Compound, Space group, Case, Theory, Remark, Result
AgScHfO4, "Pnma, no. 62", -, r2SCAN, -, modulus of rigidity 53 GPa; modulus of elasticity in tension 142 GPa
TiWRe2, "Fm-3m, no. 225", "gap: HSE06, wavelength: 365, period: 100, width: 30, height: 150", an index that was given by hand, "a lower bound, with an index that was given by hand", WGP extinction ratio at 365 nm 67.6 dB
Tl2Ba2Bi2Mg11F34, "P-1, no. 2", temperature: 300, Boltzmann equation in r²SCAN, -, "BTE-calculated mean phonon thermal conductivity κ_ph at 300 K using the r²SCAN functional 1.23 W m⁻¹ K⁻¹; lowest principal lattice thermal conductivity at 300 K from the phonon Boltzmann equation with r2SCAN force constants 1.13 W m⁻¹ K⁻¹; ratio of κ_L in the most conductive direction to that in the least conductive at 300 K (Boltzmann transport, r²SCAN) 1.15; mean relative phonon linewidth at 300 K (r2SCAN) 4.6 %; coherence fraction κ_C/(κ_P + κ_C) at 300 K from r2SCAN BTE calculations 56.72 %"
Cu2MnGe, "I4/mmm, no. 139", -, r2SCAN, -, heat of formation -0.01 eV per atom
wurtzite MgS, P63mc, -, r²SCAN+rVV10, -, total magnetic moment per atom 0.00 μB per atom
PdAu3Be4, "Im-3m, no. 229", -, r2SCAN, -, crystallographic density D_x 12.30 g/cm^3; ΔE vs. competing phases 30 meV per atom; cohesive energy E_c 3.91 eV per atom; Fermi-level density of states 0.25 per eV per atom
Ti3Mo4C7, "R-3m, no. 166", -, r2SCAN, -, modulus of rigidity 226 GPa; modulus of elasticity in tension 549 GPa
CsHgScTe3, "Cmcm, no. 63", "temperature: 300, bands: hse06, carriers: holes, doping: 19", r²SCAN's bands fitted to HSE06's (with spin-orbit coupling), -, "band-gap energy of the bands employed, from HSE06 with spin-orbit coupling (SOC) 1.26 eV"
RhPS, Pbca, -, "HSE06, on the structure from r²SCAN+rVV10", -, ε_∞ (HSE06) 13.72
ordered YAg3OBr3.5Cl0.5, "P4mm, no. 99", -, r2SCAN, -, V/N 22.8 Å³ per atom
Fe3Ni(211), "Pm-3n, no. 223", -, r2SCAN, -, surface energy γ 2.31 J m-2
ordered Mg0.8Zn0.2O, "I4/m, no. 87", -, r2SCAN, -, heat of formation -2.69 eV per atom
V2BrClF4, "P2/m, no. 10", temperature: 300, Boltzmann equation in the hybrid HSE06+D3, "without scattering by spins, k-mesh untested", "average κ_L at 300 K (HSE06, BTE) 7.54 W m⁻¹ K⁻¹; HSE06-BTE phonon thermal conductivity at 300 K, minimised over all directions 0.82 W m⁻¹ K⁻¹; ratio of κ_L along the most conductive direction to that along the least conductive at 300 K (Boltzmann transport, HSE06) 13.79"
TiMo3N4, "P-6m2, no. 187", -, HSE06, -, total magnetic moment per atom 0.00 μB per atom
Ni2ZnAl, "Fm-3m, no. 225", -, r2SCAN, -, crystallographic density D_x 7.47 g/cm^3; ΔE vs. competing phases 7 meV per atom; cohesive energy E_c 4.05 eV per atom; Fermi-level density of states 0.50 per eV per atom
PbNb6S8, P-3, -, PBEsol, -, modulus of rigidity 67 GPa; modulus of elasticity in tension 169 GPa
BaPd2Al2, "I4/mmm, no. 139", -, r2SCAN, -, V/N 22.7 Å³ per atom
CsSb2I7, Fmm2, -, r²SCAN+rVV10, -, V/N 44.1 Å³ per atom
AgThNTe, P4/nmm, -, r²SCANh, -, calculated band-gap energy 2.19 eV
Rb5Ge2H4(001), "P-1, no. 2", -, r2SCAN, -, surface energy γ 0.09 J m-2
V2RhIr, "Amm2, no. 38", -, r2SCAN, the magnetic order is undecided, maximum on-site magnetic moment 0.37 μB; magnetization 0.00 T; modulus of the electron spin polarization P(E_F) 0.00 %; min(E_non-FM) − E_FM -2 meV per magnetic atom
ScSnSe3, "R-3, no. 148", -, r²SCAN+rVV10, -, heat of formation -1.13 eV per atom
CoNi4Zn2Si8, I-4m2, spin-orbit: if heavy, r²SCAN with the coupling to phonons, -, "r2SCAN electronic specific heat coefficient γ, including any spin-orbit correction 13.77 mJ/(mol K²)"
PdAs2, C2/c, -, r2SCAN, -, modulus of rigidity 46 GPa; modulus of elasticity in tension 118 GPa
Sc3Ni2AuSnSb2(10-11), "P3m1, no. 156", treated as non-magnetic, r2SCAN, may be polar, surface energy γ 1.51 J m-2
Y4NiRh3BiTe3, R3m, "temperature: 600, bands: hse06, carriers: holes, doping: 19", phonons at Γ and the response to a field (r²SCAN+rVV10), -, static dielectric constant used in AMSET 20.2; polar phonon effective energy ħω_eff 23 meV
bismuth zinc titanate (Bi2ZnTiO6), "Pc, no. 7", -, r2SCAN, -, heat of formation -1.96 eV per atom
orthorhombic ruthenium ditelluride, -, "gap: G0W0, wavelength: 365, period: 100, width: 30, height: 150", "Meep, on r²SCAN with the gap of G0W0 from r²SCAN", -, WGP extinction ratio at 365 nm 50.1 dB; transmittance of the wire-grid polariser at a wavelength of 365 nm 59 %
samarium niobate (SmNbO4), "C2/c, no. 15", -, r2SCAN, 4f moments left out, total magnetic moment per atom 0.00 μB per atom
Ga3Al7Se15, Cc, -, "Meep, on r²SCAN with the gap of HSE06", -, WGP extinction ratio at 193 nm 30.2 dB; transmittance of the wire-grid polariser at a wavelength of 193 nm 27 %
CaAlBS4, "Ama2, no. 40", -, r2SCAN, -, bulk modulus B 48 GPa
Co3PtH2, "R-3m, no. 166", -, r2SCAN, -, modulus of rigidity 118 GPa; modulus of elasticity in tension 300 GPa